DFT results

| Crystal | System | Method | Remark | Result |
|---|---|---|---|---|
| Pt(MeCp)Me3 adsorbed on bare Mo(110) | coverage 0.89 per nm², intact | r2SCAN+rVV10 | partly dissociated, with a bond stretched by over 18% | energy cost of deforming the surface to its adsorbed geometry 0.53 eV; E(adsorbate in adsorbed geometry) − E(relaxed free adsorbate) 5.61 eV; interaction energy of the deformed adsorbate and surface -10.15 eV; change in nonlocal dispersion energy on adsorption -1.10 eV |
| SiH4 adsorbed on Ru(0001), with a full layer of H in fcc hollows | coverage 0.99 per nm², intact | r2SCAN+rVV10 | - | energy cost of deforming the surface to its adsorbed geometry 0.00 eV; E(adsorbate in adsorbed geometry) − E(relaxed free adsorbate) 0.00 eV; interaction energy of the deformed adsorbate and surface -0.22 eV; change in nonlocal dispersion energy on adsorption -0.16 eV; change in vibrational zero-point energy (ZPE) due to adsorption 0.02 eV; highest adsorbate harmonic frequency 2234 cm⁻¹ |
| SiHCl3/β-Si3N4(0001) adsorption system with site densities of 6.0 per nm² for NH2 and 6.0 per nm² for NH | coverage 0.67 per nm², intact | r2SCAN+rVV10 | - | energy cost of deforming the surface to its adsorbed geometry 0.03 eV; E(adsorbate in adsorbed geometry) − E(relaxed free adsorbate) 0.04 eV; interaction energy of the deformed adsorbate and surface -0.70 eV; change in nonlocal dispersion energy on adsorption -0.35 eV; change in vibrational zero-point energy (ZPE) due to adsorption 0.02 eV; highest adsorbate harmonic frequency 2402 cm⁻¹ |
| pyrrole adsorbed on amorphous SiO2 with 4.1 OH per nm² | coverage 0.69 per nm², intact | r2SCAN+rVV10 | one small patch, and a learned potential made the glass; the surface is metastable, as it has a lower form | energy cost of deforming the surface to its adsorbed geometry 0.12 eV; E(adsorbate in adsorbed geometry) − E(relaxed free adsorbate) 0.01 eV; interaction energy of the deformed adsorbate and surface -0.90 eV; change in nonlocal dispersion energy on adsorption -0.25 eV |
| SiH3(NMe2) adsorbed on fluorinated rutile TiO2(110), with 5.2 terminal F and 5.2 bridging F per nm² | coverage 0.87 per nm², intact | r2SCAN+rVV10 | the gap nearly closes, so it's sensitive to the cell and method; the surface is metastable, as it has a lower form; at best metastable, as a reacted form is lower in r2SCAN+rVV10 | energy cost of deforming the surface to its adsorbed geometry 0.15 eV; E(adsorbate in adsorbed geometry) − E(relaxed free adsorbate) 0.08 eV; interaction energy of the deformed adsorbate and surface -0.95 eV; change in nonlocal dispersion energy on adsorption -0.31 eV |
| BCl3 adsorbed on hydroxylated monoclinic ZrO2(-111), with 4.5 bridging OH per nm² | coverage 0.75 per nm², intact | r2SCAN+rVV10 | a bond of the surface opens | energy cost of deforming the surface to its adsorbed geometry 0.94 eV; E(adsorbate in adsorbed geometry) − E(relaxed free adsorbate) 2.04 eV; interaction energy of the deformed adsorbate and surface -5.65 eV; change in nonlocal dispersion energy on adsorption -0.49 eV; change in vibrational zero-point energy (ZPE) due to adsorption 0.03 eV; highest adsorbate harmonic frequency 1070 cm⁻¹ |
| Mo(NtBu)2(NMe2)2 adsorbed on Si0.5Ge0.5(100)-(2×1), with one H on each dimer atom | coverage 0.41 per nm², intact | r2SCAN+rVV10 | one random arrangement of the alloy | energy cost of deforming the surface to its adsorbed geometry 0.01 eV; E(adsorbate in adsorbed geometry) − E(relaxed free adsorbate) 0.03 eV; interaction energy of the deformed adsorbate and surface -0.75 eV; change in nonlocal dispersion energy on adsorption -0.58 eV |
| AlMeCl2 adsorbed on bare C54-TiSi2(001) | coverage 0.64 per nm², intact | r2SCAN+rVV10 | the thin slab distorts; the surface is metastable, as it has a lower form; at best metastable, as a reacted form is lower in r2SCAN+rVV10 | energy cost of deforming the surface to its adsorbed geometry 0.26 eV; E(adsorbate in adsorbed geometry) − E(relaxed free adsorbate) 1.16 eV; interaction energy of the deformed adsorbate and surface -4.03 eV; change in nonlocal dispersion energy on adsorption -0.39 eV |
| O2 adsorbed on the hydroxylated (0001) surface of α-Al2O3, with 15.3 bridging OH groups per nm² | coverage 0.73 per nm², intact | r2SCAN+rVV10 | - | energy cost of deforming the surface to its adsorbed geometry 0.00 eV; E(adsorbate in adsorbed geometry) − E(relaxed free adsorbate) 0.00 eV; interaction energy of the deformed adsorbate and surface -0.15 eV; change in nonlocal dispersion energy on adsorption -0.09 eV; change in vibrational zero-point energy (ZPE) due to adsorption 0.02 eV; highest adsorbate harmonic frequency 1627 cm⁻¹ |
| AlMe3 adsorbed on bare β-Mo2N(001) | coverage 0.69 per nm², intact | r2SCAN+rVV10 | the surface is metastable, as it has a lower form | energy cost of deforming the surface to its adsorbed geometry 0.34 eV; E(adsorbate in adsorbed geometry) − E(relaxed free adsorbate) 1.44 eV; interaction energy of the deformed adsorbate and surface -4.42 eV; change in nonlocal dispersion energy on adsorption -0.60 eV |
| AlMe2Cl adsorbed on hydroxylated rutile SnO2(110), with 4.7 terminal OH and 4.7 bridging OH per nm² | coverage 0.78 per nm², intact | r2SCAN+rVV10 | at best metastable, as a reacted form is lower in r2SCAN+rVV10; a bond of the surface opens | energy cost of deforming the surface to its adsorbed geometry 0.93 eV; E(adsorbate in adsorbed geometry) − E(relaxed free adsorbate) 0.78 eV; interaction energy of the deformed adsorbate and surface -3.58 eV; change in nonlocal dispersion energy on adsorption -0.40 eV |
| GeCl4 on a distorted clean cubic TaN(100) surface | coverage 0.65 per nm², intact | r2SCAN+rVV10 | partly dissociated, with a bond stretched by over 18%; the thin slab distorts; the surface is metastable, as it has a lower form; at best metastable, as a reacted form is lower in r2SCAN+rVV10 | energy cost of deforming the surface to its adsorbed geometry 0.90 eV; E(adsorbate in adsorbed geometry) − E(relaxed free adsorbate) 5.92 eV; interaction energy of the deformed adsorbate and surface -13.17 eV; change in nonlocal dispersion energy on adsorption -0.67 eV; change in vibrational zero-point energy (ZPE) due to adsorption 0.00 eV; highest adsorbate harmonic frequency 273 cm⁻¹ |